Calculated properties

With PBEsol+SOC, we obtain for NbCuRhAl (P4mm) a density of states within about 0.2 eV of the Fermi level of 0.640 states/eV per atom and a mean Fermi velocity of 3.962 10⁵ m/s. With r²SCAN, we obtain for breithauptite (nickel antimonide) (P63/mmc) a density of states within about 0.2 eV of the Fermi level of 0.464 states/eV per atom, a mean Fermi velocity of 7.142 10⁵ m/s, a shear modulus (Hill average) of 58.25 GPa, a Young's modulus (Hill average) of 151.1 GPa, an elastic constant C11 of 198.3 GPa and an elastic constant C12 of 101.7 GPa.